formula	space group	system	theory	remark	formation enthalpy [eV]
triclinic ZnAl2Se3Te	P1	neutral Al-site vacancy (site 2 of 2), 35 atoms per supercell, pure elements as reference	GGA-PBEsol	-	4.0
orthorhombic Si15C	Cmm2	neutral Si-site vacancy (site 5 of 7), 32-site supercell, μ_Si at the Si-rich limit	MS0	doubtful: it includes the strain energy of another functional's geometry	3.7
tetragonal SrCaCr2O8 (strontium calcium chromium oxide)	I-4m2	neutral Cr-site vacancy (site 2 of 2), 36 atoms per supercell, pure elements as reference	optPBE-vdW	doubtful: it includes the strain energy of another functional's geometry	14.8
monoclinic Sn2GeSi	Pm	neutral antisite Ge on the Si sublattice (next to 1 Ge and 3 Sn), 24 atoms per supercell, pure elements as reference	GGA-PBEsol	-	-0.2
Sn3Ge2Se10	P-3m1	neutral Ge-on-Se antisite (site 5 of 5), 45-atom cell, from the pure elements	MACE-MPA-0 (machine-learned potential)	doubtful: it includes the strain energy of another functional's geometry	-0.8
monoclinic Zr2Ta4C5Si	Pm	neutral N interstitial, 24 atoms per supercell, pure elements as reference	r²SCAN+SOC	-	0.2
hexagonal intermetallic Nb2NiAl3	P6_3/mmc	neutral antisite Al on the Nb sublattice, 36 atoms per supercell, pure elements as reference	HSE06	doubtful: it includes the strain energy of another functional's geometry	1.6
cubic intermetallic V3Cr5	Im-3m	neutral antisite vanadium on the Cr sublattice (next to 2 Cr and 6 V), 32-site supercell, μ_Cr at the Cr-rich limit	HSE06	doubtful: it includes the strain energy of another functional's geometry	-2.4
monoclinic MgCd2ZnSe4 (magnesium cadmium zinc selenide)	Pm	neutral Zn-site vacancy, 32 atoms per supercell, pure elements as reference	PET-OMAD-S (machine-learned potential)	-	3.2
orthorhombic NbMo2ReS8 (niobium molybdenum rhenium sulfide)	Imm2	neutral S-site vacancy (site 4 of 4), 24 atoms per supercell, pure elements as reference	rVV10	-	3.0
Sr3P2	P-3m1	neutral Sr vacancy (12-fold site), 30-atom cell, P-rich	SevenNet-l3i5 (machine-learned potential)	-	-0.4
rhombohedral KBa2TlI6 (potassium barium thallium iodide)	R3	neutral Ba-site vacancy (site 1 of 2), 30 atoms per supercell, pure elements as reference	PET-OMat-S (machine-learned potential)	-	6.5
orthorhombic WRuIr2O8 (tungsten ruthenium iridium oxide)	Cmm2	neutral Ir-site vacancy (site 2 of 2), 24 atoms per supercell, pure elements as reference	r²SCAN+rVV10	doubtful: it includes the strain energy of another functional's geometry	1.4
orthorhombic intermetallic Ba2Pt3PdGa4	C222	neutral antisite Pt on the Ga sublattice (site 2 of 3), 30 atoms per supercell, pure elements as reference	PET-MAD-S 1.6 (machine-learned potential)	-	0.6
triclinic Ge2Bi3SbTe8	P1	neutral antisite Te on the Bi sublattice (site 1 of 3), 28 atoms per supercell, pure elements as reference	HSE06	doubtful: it includes the strain energy of another functional's geometry	1.5
SnZnSeTe	-	neutral antisite Sn on the Zn sublattice in a sheet, 36 atoms per supercell, pure elements as reference	GGA-PBEsol	-	0.8